Calculated properties

| compound | space group | system | method | result |
|---|---|---|---|---|
| Ni2Ga | I4/mcm | at 8 GPa | CHGNet 0.3.0 (machine-learned potential) | lowest optical phonon at the zone centre (negative if imaginary) -98.89 cm⁻¹ |
| Li$_{2}$PbF$_{6}$ | P$\bar{3}$1m | - | HSE06 hybrid DFT | lowest optical phonon at the zone centre (negative if imaginary) 146.3 cm⁻¹ |
| Ac$_{2}$Lu$_{2}$Te$_{5}$S | Cm | -2.4% biaxial strain parallel to (010) | DFT (PBEsol) | lowest optical phonon at the zone centre (negative if imaginary) 37.85 cm⁻¹ |
| Ti$_{3}$Ga | P6$_{3}$/mmc | lattice fixed to that of Ti$_{3}$Sn | r2SCAN meta-GGA | lowest optical phonon at the zone centre (negative if imaginary) 131.1 cm⁻¹ |
| IrGe | P2$_{1}$3 | - | HISS | lowest optical phonon at the zone centre (negative if imaginary) 102.8 cm⁻¹ |
| HfTaPt$_{10}$ | C2/m | under biaxial strain of -3% in the (001) plane, other dimensions fixed | r2SCAN meta-GGA | lowest optical phonon at the zone centre (negative if imaginary) 81.34 cm⁻¹ |
| NaH$_{2}$N | Pmmn | - | r2SCAN+D4 | lowest optical phonon at the zone centre (negative if imaginary) -64.46 cm⁻¹; mean electronic relative permittivity 2.708; long-wavelength refractive index (mean over directions) 1.646 |
| stannite-type Cu2HgSnTe4 | - | shear strain of +0.75% between the [110] and [001] directions | r2SCAN meta-GGA | lowest optical phonon at the zone centre (negative if imaginary) 36.26 cm⁻¹ |